First-principles data

Calculations on a free pair of neutral potassium and bismuth atoms (lowest-energy electronic solution found, vs. two non-interacting atoms) with scalar-relativistic r2SCAN (remark: not checked against measurements; lacks spin-orbit coupling, which matters here) yield an interaction energy (1.1 Å apart) of 136.7 eV, an interaction energy (1.2 Å apart) of 94.32 eV, an interaction energy (1.3 Å apart) of 65.40 eV, an interaction energy (1.4 Å apart) of 45.43 eV, an interaction energy (1.5 Å apart) of 31.60 eV and an interaction energy (1.6 Å apart) of 22.04 eV. Calculations on an isolated pair of neutral Mg and P atoms (lowest electronic state found, relative to the separate atoms) with scalar-relativistic LDA (remark: not checked against measurements) yield an interaction energy (1.5 Å apart) of 7.812 eV, an interaction energy (1.6 Å apart) of 4.812 eV, an interaction energy (1.8 Å apart) of 1.131 eV, an interaction energy (2 Å apart) of -0.517 eV and an interaction energy (2.2 Å apart) of -1.059 eV. With scalar-relativistic MP2, we obtain for an isolated pair of neutral C and Lu atoms (lowest electronic state found, relative to the separate atoms) (remark: not checked against measurements) an interaction energy (1.2 Å apart) of 11.96 eV, an interaction energy (1.4 Å apart) of 2.369 eV, an interaction energy (1.5 Å apart) of 0.089 eV and an interaction energy (1.6 Å apart) of -1.283 eV. With scalar-relativistic Hartree-Fock, we obtain for a free pair of neutral neon and gallium atoms (lowest-energy electronic solution found, vs. two non-interacting atoms) (remark: not checked against measurements) an interaction energy (0.15 Å apart) of 10390.6 eV, an interaction energy (0.2 Å apart) of 5946.0 eV, an interaction energy (0.25 Å apart) of 3799.2 eV, an interaction energy (0.3 Å apart) of 2512.8 eV, an interaction energy (0.35 Å apart) of 1693.5 eV and an interaction energy (0.4 Å apart) of 1177.9 eV.